Calculated properties

At the transition-state theory on r2SCAN+rVV10 level, the reaction O-H* + Hf(MeCp)2Me(OMe) → O-Hf(MeCp)2(OMe)* + CH4 (Hf(MeCp)2Me(OMe) = methoxo(methyl)bis(methylcyclopentadienyl)hafnium) on a-Ta₂O₅ with an OH site density of 4.7 sites/nm² (A = 1.27 nm², P = 10 Pa) (remark: this method missed its lab check on sticking probabilities; one patch of a glass that a learned potential made; the slab has a lower form) shows a log10 of the reverse rate constant in s⁻¹ at 250 °C of -7.5 and a log10 of the reactive uptake coefficient at 250 °C of 0.0. According to ωB97M-V/SMD//B3LYP-D4, transition state 2 of the SiF₃-NHSi(OH)₃ + HF₂⁻ reaction in water (Si-N cleavage, silicon nitride cluster model) (3 further explicit waters, etchant at 1 mol/L, associative path; at this point: H transfer) has a Wiberg index of the scissile Si–N bond to the leaving group of 0.62, a partial charge on the central Si from IAO population analysis of 2.04 e and a charge of the departing N atom in the intrinsic atomic orbital basis of -1.11 e. According to harmonic transition-state theory on r2SCAN+rVV10//rev-vdW-DF2, the reaction Al(N(CH3)2)* → Al* + N(CH3)2* on W(110) (remark: the same calculation in rev-vdW-DF2 missed its lab check on barriers) has a 200 °C forward rate constant, log10(k/s⁻¹) of 6.5, a 300 °C forward rate constant, log10(k/s⁻¹) of 7.6, a 400 °C forward rate constant, log10(k/s⁻¹) of 8.4 and a log10(k_rev/s⁻¹) at 300 °C, per site at unit coverages of 6.1. At the hybrid DFT (HSE06) level, an O vacancy with added NH near the a-Al₂O₃/a-InGaZnO₄ interface (depth in a-Al₂O₃ = 2.0 Å, relative to interface 1) (remark: one site in one model; includes a wider rearrangement of the stack; this method missed its lab check) shows a Fermi level above the amorphous InGaZnO₄ VBM at which charge states +3 and +2 have equal formation energy of 1.27 eV. At the r2SCAN + Boltzmann transport with a constant mean free path level, InAu₅K₃ (Imma) (at the r2SCAN equilibrium geometry, lattice constants ordered a < c < b) (remark: this method missed its lab check) shows an ordinary Hall coefficient R_0 at 295 K in a weak field parallel to a (negative for electron-like carriers) of -16.8 ×10⁻¹⁰ m³/C, a low-field Hall coefficient R_0 for H ∥ b at T = 295 K of -16.3 ×10⁻¹⁰ m³/C, a low-field ordinary Hall coefficient R_H at 295 K for B ∥ c of -3.82 ×10⁻¹⁰ m³/C and a low-field ordinary Hall constant at 295 K, averaged over field directions (positive if hole-like) of -12.3 ×10⁻¹⁰ m³/C. At the DFT (r2SCAN) level, an O atom (bonded to 2 In, 1 Ga and 1 Zn; 3.74 Å from the defect) at interstitial H (charge +1; as a hydroxyl; nearest metals Ga at 2.4 Å, Zn at 2.5 Å, In at 2.5 Å, Zn at 2.7 Å and In at 2.7 Å) in amorphous mixed oxide of indium, gallium and zinc in the atomic proportions 4:2:3 (remark: such values missed their lab check; a learned potential made the glass; the sign means little, as η is near 1) shows a ¹⁷O quadrupolar coupling constant C_Q of -2.27 MHz and an EFG tensor asymmetry of 0.90. At the ωB97M-V//ωB97X-D3(BJ) level, the gas-phase dissociation Ta(NtBu)F⁺ → Ta(NtBu)⁺ + F (remark: not checked against measurements; a ground state's spin is unsure; spin-contaminated) shows a dissociation energy D_0 of 5.84 eV. At the r2SCAN + dilute-defect thermodynamics level, Zr on Al's site in Zr4Al3 (P6/mmm) (remark: not checked against measurements; uses lower magnetic states in which it wasn't relaxed) shows an apparent activation energy of defect formation at 300 °C in the perfectly stoichiometric compound of 1.59 eV, an effective formation energy at 300 °C with 0.2 at.% excess Al of 3.19 eV and an effective formation energy at 300 °C with 0.2 at.% excess Zr of 0.00 eV. According to HSE06 on r2SCAN geometries, an O atom (bonded to 2 In and 1 Ga; 3.54 Å from the defect) at an O vacancy (charge 0; the missing O was bonded to 1 In and 2 Ga; nearest metals Ga at 2.0 Å, In at 2.0 Å, Ga at 2.7 Å, Ga at 3.2 Å and In at 3.5 Å) in amorphous In-Ga oxide (In:Ga = 3:1) (remark: such values missed their lab check; a learned potential made the glass) has a ¹⁷O quadrupolar coupling constant C_Q of 5.37 MHz. At the DFT-PBEsol level, the band of the Si-Cl stretch of Cl bonded to Si (mixed with the motion of the slab's own bonds; one mode per cell) at the reacting site before the step Cl* + H* → HCl(g) (at two bonded surface atoms (Si-Cl and Si-H)) on H-terminated Si(110) (apart from the reaction site) (1.3 nm² supercell) (remark: not checked against measurements; rough, from few k-points) shows a total in-plane IR intensity per cell (both components added) of 62 km/mol. According to transition-state theory on optB88-vdW//r2SCAN+rVV10, the reaction [C2H3O2]* + HfCpCl3 → Cl* + [C2H3O2]Hf(C5H5)Cl2* (HfCpCl3 = trichloro(cyclopentadienyl)hafnium) at a full inhibitor layer of acetic acid (bound by AcOH → C2H3O2* + ½ H2; 7.6 per nm²) on bare Ru(0001) (1.57 nm² cell, gas at 10 Pa) (remark: not checked against measurements; a higher saddle may lie on the way; with estimated vibrations) has an activation energy of the reaction from the adsorbed state, from the local Arrhenius slope at 250 °C of 2.42 eV, a log10 of the forward rate constant from the adsorbed state (s⁻¹) at 250 °C of -11.5 and a log10 of the reactive uptake coefficient at 250 °C of -25.0. According to DD-PBE0, an O vacancy holding one H in amorphous In-Zn oxide (In:Zn = 1:3) (E_F at the CBM, chemical potentials referenced to ½O₂ and ½H₂) (remark: a learned potential made the glass; not checked against measurements; some of its traps are shallow in r2SCAN, and may ionise in a larger cell) has a SD of E_form over sites (charge state -1) of 0.38 eV. According to r2SCAN+rVV10, Ca-Si codoped zincblende AlN with 25% and 25% of the cations replaced, respectively (cell and ions relaxed to zero stress, single Al₂₄Ca₁₂Si₁₂N₄₈ SQS cell) has a cell volume divided by the number of cation sites of 23.10 Å3. At the HSE06//r2SCAN+rVV10 level, the reaction HF(g) → HF(surface, split or whole) on restructured amorphous Al₂O₃ surface bearing OH groups following uptake of 7.2 HF per nm² (surface unit cell of 1.11 nm²) (remark: not checked against measurements; a rebuilt layer, which a real surface needn't reach; one patch of a glass that a learned potential made) shows a mean reaction energy between zero coverage and this coverage of -1.16 eV and a coverage-averaged reaction energy, 5.4 nm⁻² → this coverage of -1.05 eV. According to HSE06 on r2SCAN geometries, an O atom (bonded to 1 Ga and 2 Zn at 1.82 to 1.89 Å) in amorphous In-Ga-Zn oxide (In:Ga:Zn = 2:1:1) (defect-free, quenched sample 2) (remark: such values missed their lab check; a learned potential made the glass) has a ¹⁷O quadrupolar coupling constant C_Q of 5.47 MHz. According to hybrid DFT (HSE06), an interstitial O2 molecule in amorphous In-Ga-Zn oxide (In:Ga:Zn = 2:3:1) (at a site beside a void where it rests at charge 0 as a triplet O2 molecule, with O bonded to no metal, and O bonded to no metal) (remark: a learned potential made the glass; not checked against measurements, and a related check on crystals missed; one site in one model) has an E_CBM - E(0/2-) of 0.77 eV, an E_CBM - E(0/-) of 0.30 eV and an E_CBM - E(-/2-) of 1.23 eV. At the scalar-relativistic CCSD(T) level, a single gas-phase pair of neutral Ne and Ta atoms (lowest potential curve found, separated-atom asymptote set to zero) (remark: not checked against measurements; lacks spin-orbit coupling, which matters here) shows an E_int at R = 1.4 Å of 13.62 eV, an E_int at R = 1.5 Å of 8.786 eV, an E_int at R = 1.6 Å of 5.746 eV, an E_int at R = 1.8 Å of 2.522 eV, an E_int at R = 2 Å of 1.171 eV and an E_int at R = 2.2 Å of 0.628 eV. At the RPBE at r2SCAN's lattice level, Sc on Si's site next to interstitial H in 4H-SiC (P63mc) (4H polytype, charge 0, Cs symmetry, local vibrational mode: the highest of 4, mainly a stretch of C-H) shows a harmonic wavenumber of 3020 cm-1. At the hybrid DFT (HSE06) level, Fe-doped m-Hf₀.₅Zr₀.₅O₂ (P21/c), 12.5 cat% Fe, with 3.12% compensating O vacancies (cell and ions relaxed to zero stress, single Hf₁₄Zr₁₄Fe₄O₆₂ SQS cell) (remark: not checked against measurements) shows an ε_∞ (mean) of 4.43. According to HSE06 ΔSCF on r2SCAN+rVV10 geometries, an Al atom (bonded to 3 Cl, and to 2 N and Al of the surface) of intact adsorbed AlCl3 on clean AlN(101̄0) (surface coverage 1.08 nm⁻²) (remark: not checked against measurements; at best metastable, as a reacted form is lower) has an aluminum 2p3/2 core-electron binding energy shift (ΔCEBE) from Al bonded to 3 Cl in gaseous AlCl₃ of -2.44 eV. According to harmonic transition-state theory on optB88-vdW//rev-vdW-DF2, CH₃CHCHC* → CH₃CCHC* + H* on Ni/Si-terminated NiSi(111) (remark: the same calculation in rev-vdW-DF2 missed its lab check on barriers) has a 200 °C forward rate constant, log10(k/s⁻¹) of 6.2, a 300 °C forward rate constant, log10(k/s⁻¹) of 7.4, a 400 °C forward rate constant, log10(k/s⁻¹) of 8.3 and a log10(k_rev/s⁻¹) at 300 °C, per site at unit coverages of 2.3. At the DFT (r2SCAN) level, an O atom (bonded to 1 In, 1 Ga and 1 Zn; 2.75 Å from the defect) at an O vacancy holding one H (charge -1; as H on metal; the missing O was bonded to 1 Ga and 2 Zn; nearest metals Zn at 1.9 Å, Ga at 2.0 Å, Zn at 2.1 Å, Ga at 2.6 Å and Zn at 2.9 Å) in amorphous InGaZnO₄ (remark: not checked against measurements; a learned potential made the glass; metals trap two of the electrons, and in HSE06 such forms are almost never as stable as charge +1; includes a lasting rearrangement of the glass; without the cell's charged background, about 0.2 eV higher per unit of positive charge; with the core hole its sign may differ) shows an initial-state ΔBE(O 1s) vs. the O mean in the defect-free film of -0.10 eV and an initial-state O 1s core-level shift (CLS) from the same atom's binding energy in the pristine structure of 0.17 eV. At the RPBE//r2SCAN+rVV10 level, the etch step (*O)3Si(CH3) + H2O(g) → (*O)3Si(OH) + CH4(g) (H2O replacing CH3) on α-cristobalite SiO2(101) with 4.9 single silanols per nm² (1.63 nm² cell) (remark: not checked against measurements) shows an adsorption energy E_ads before reaction (negative = exothermic) of -0.38 eV, a ΔE_rxn with reactants and products at infinite separation of -1.06 eV, a reaction energy from separated reactants to adsorbed products of -0.97 eV and an energy required to desorb the volatile reaction product of -0.09 eV. According to CCSD(T)//ωB97X-D3(BJ), the gas-phase ion-pair formation e⁻ + furan → C4H3O⁺ (SMILES [c]1ccoc1) + H⁻ + e⁻ (remark: not checked against measurements) has a thermodynamic threshold energy at 0 K of 13.40 eV. According to LAK on r2SCAN geometries, an O atom (bonded to 3 Ga; 3.15 Å from the defect) at an O vacancy (charge +2; the missing O was bonded to 4 Ga; nearest metals Ga at 1.9 Å, Ga at 2.1 Å, Ga at 2.2 Å, Ga at 2.4 Å and Ga at 3.6 Å) in amorphous Ga-Zn oxide (Ga:Zn = 5:1) (remark: such values missed their lab check; a learned potential made the glass) has a ¹⁷O quadrupolar coupling constant C_Q of 4.90 MHz. According to r2SCAN ΔSCF on r2SCAN+rVV10 geometries, a surface O atom (bonded to Zr, and to Hf of the adsorbate; accepting an H bond from O; 0.4 Å above the adsorbate-free surface's top heavy atom) beside the adsorbed product of the step O-H* + Hf(NMe2)4 → O-Hf(NMe2)3* + HNMe2 on hydroxylated m-ZrO₂(1̄11) at a bridging OH coverage of 4.5 nm⁻² (surface coverage 0.75 nm⁻²) (remark: its lab check passed, but had no case like this; the product may have lower forms) has an O 1s binding energy (referenced to the vacuum level of the adsorbate-free surface, calibrated to one measured line) of 534.45 eV, a XPS chemical shift of O 1s from the substrate component of -0.21 eV, an O 1s BE shift from the substrate line (initial-state part only) of -0.26 eV and a final-state contribution to the O 1s core-level shift relative to the substrate peak of 0.05 eV. At the HSE06 (relaxed in HSE06) level, H interstitial in 10:1:1 (In:Ga:Zn) amorphous In-Ga-Zn oxide (remark: a learned potential made the glass; not checked against measurements; the RPA puts such levels lower in energy; some of its traps are shallow in r2SCAN, and may ionise in a larger cell) shows a sample-to-sample standard deviation of the ε(+1/-1) charge transition level, each charge state at its most stable site of 0.12 eV. According to harmonic transition-state theory on rev-vdW-DF2, H elimination from adsorbed cyclo[CCHCHCHCH] to adsorbed cyclo[CCCHCHCH] plus adsorbed H on the Si-terminated Mo₃Si(110) surface (remark: this method missed its lab check on barriers) has a 200 °C forward rate constant, log10(k/s⁻¹) of 3.8, a 300 °C forward rate constant, log10(k/s⁻¹) of 5.5, a 400 °C forward rate constant, log10(k/s⁻¹) of 6.7 and a log10(k_rev/s⁻¹) at 300 °C, per site at unit coverages of 8.6. According to RPBE on rescaled r2SCAN geometries, a freestanding 0.76-nm-thick (110)-oriented thin film of Cu (Fm3̄m) (6 layers of atoms, upper face decorated with ordered fluorine adatoms (5.5 nm⁻²), J ∥ [11̄0], T = 300 K) (remark: not checked against measurements) has a ballistic conductance per unit width G/W of 8.19 G₀/nm, a Sharvin conductance per unit cross section G_Sh/A of 0.814 ×10¹⁵ S/m², a (G_bal/A)/(G_bal/A)_bulk of 0.728, a CRTA conductivity divided by the bulk value at identical τ of 0.549 and a ballistic conductance normalised by that of the bare film for the same transport direction of 0.657. At the DFT (r2SCAN) level, an O atom (neighbours Ga at 1.86 Å (which has 4 O), Zn at 1.89 Å (3 O), Ga at 1.99 Å (5 O); 2.43 Å from the defect) at interstitial H (charge 0; as H on metal; nearest metals Zn at 1.7 Å, Zn at 1.9 Å, Zn at 2.7 Å, In at 2.8 Å and Zn at 2.8 Å) in amorphous mixed oxide of indium, gallium and zinc in the atomic proportions 1:3:2 (remark: a learned potential made the glass; this form is never the stable one in HSE06) shows a N_s↑ − N_s↓ in the atom's PAW sphere of 0.003 electrons and a p-electron spin moment of the atom within its PAW sphere of 0.088 electrons. According to r2SCAN-D4//ωB97X-D3(BJ), electron-impact polar dissociation of InO gas to O⁻ + In⁺ (remark: not checked against measurements) has a thermodynamic threshold energy at 0 K of 7.90 eV. At the CCSD(T)//ωB97X-D3(BJ) level, the polar dissociation of an isolated IrO₂H₂ molecule to Ir(O)H₂⁺ and O⁻ by electron impact (remark: not checked against measurements; some of this molecule's thresholds have a large triples correction) shows a thermodynamic threshold energy at 0 K of 12.60 eV.